Computed values

r2SCAN+rVV10 gives the reaction O-InMe2* + MeOH → O-InMe(OMe)* + CH4 (co-reactant's ligand exchange; following O-H* + InMe3 → O-InMe2* + CH4; the grafted In is bonded to one O and one OH of the surface) on α-cristobalite SiO2(101) with 4.9 single silanols per nm² (1.63 nm² cell) a length of the newly formed In–O bond in the product of 2.03 Å and a length of the newly formed H–O bond in the product of 1.02 Å.

PBEsol on HSE06 geometries gives a complex of an In substitutional on Hf and a F substitutional on O (In_Hf–F_O) in monoclinic HfO₂ (charge +1, spin 1/2, on the O site with 3 Hf at a mean 2.08 Å, about C1 symmetry, nucleus: O with 3 Hf at 2.04 to 2.19 Å, 2.77 Å from the atom with the most spin) a Fermi contact hyperfine coupling a_iso of ¹⁷O of -5.30 MHz, an axial component of the ¹⁷O hyperfine tensor, (A∥ − A_iso)/2 of -11.2 MHz and an atomic spin population (Voronoi partitioning) of 0.072 electrons.